DFT results

With PBE, we obtain for fluorine substituting for oxygen (FO) in rutile iridium oxide (substituted fraction x = 1/16) a unit-cell parameter a of 4.561 angstrom, a lattice parameter c of 3.199 angstrom, an average of the 3 shortest interatomic distances from the doping site of 2.104 angstrom and a per-atom volume change ΔV/V0 of 1.179 %.

With r2SCAN, we obtain for the W-Al compound WAl5 in P6322, hexagonal a DOS within ~0.4 eV of EF of 0.174 states/eV per atom.

With MACE-MPA-0 (machine-learned potential), we obtain for neutral gallium on the aluminum site (GaAl) (site 2 of 2) in ordered In0.5Ga0.5AlO3 in R3, rhombohedral (vs. pure elements, 40 atoms/cell) an E_form of 2.96 eV.

With PBE, we obtain for ordered Ga0.5Al0.5P0.75As0.25 in Pm, monoclinic a computed Eg of 1.29 eV.